First-principles data

RhV (Cmmm), -2% biaxial strain in the (001) plane; r2SCAN; near-Fermi-level density of states (DOS, window half-width ≈ 0.2 eV): 0.541 states/eV per atom; Fermi-surface average of vF: 3.110 10⁵ m/s; strain-induced change in total energy: 17.16 meV per atom; avg. in-plane stress (+ = tension): -10.28 GPa
AlGa3N2Sb2 (Pm); SCAN+rVV10; near-Fermi-level density of states (DOS, window half-width ≈ 0.2 eV): 0.156 states/eV per atom
Ru7V (Fm-3m), on the lattice of VNi7; PBEsol (remark: doubtful); near-Fermi-level density of states (DOS, window half-width ≈ 0.2 eV): 0.771 states/eV per atom
Sn2TiLiO6 (I4/m); PBEsol; near-Fermi-level density of states (DOS, window half-width ≈ 0.2 eV): 0.247 states/eV per atom
Ru2CoPtNi2 (P4mm); LDA; near-Fermi-level density of states (DOS, window half-width ≈ 0.2 eV): 1.257 states/eV per atom; spin polarization around the Fermi energy: -10.36 %; Voigt–Reuss–Hill shear modulus: 144.4 GPa; Young's modulus (Voigt–Reuss–Hill average): 373.6 GPa; elastic stiffness c11: 522.1 GPa; elastic stiffness c12: 175.8 GPa
Au4Zn2Al (I4/mmm), +1.6% biaxial strain in the (001) plane; SCAN+rVV10; near-Fermi-level density of states (DOS, window half-width ≈ 0.2 eV): 0.287 states/eV per atom
Pd6Pt2Fe (C2/m); vdW-DF2; near-Fermi-level density of states (DOS, window half-width ≈ 0.2 eV): 1.084 states/eV per atom; spin polarization around the Fermi energy: -11.82 %; maximum site-projected spin moment: 3.150 Bohr magnetons
Au3PdSr4 (Pmm2), +1.5% uniaxial strain along [001]; TM (remark: doubtful); near-Fermi-level density of states (DOS, window half-width ≈ 0.2 eV): 0.503 states/eV per atom
AlPt4Mg3 (I4/mmm); r2SCAN; near-Fermi-level density of states (DOS, window half-width ≈ 0.2 eV): 0.194 states/eV per atom
GaNi2Y (P63/mmc); TPSS; near-Fermi-level density of states (DOS, window half-width ≈ 0.2 eV): 0.568 states/eV per atom
Ir2Nb (Cmcm); PBEsol; near-Fermi-level density of states (DOS, window half-width ≈ 0.2 eV): 0.852 states/eV per atom
GaLaO (P4/nmm); PBEsol; near-Fermi-level density of states (DOS, window half-width ≈ 0.2 eV): 0.565 states/eV per atom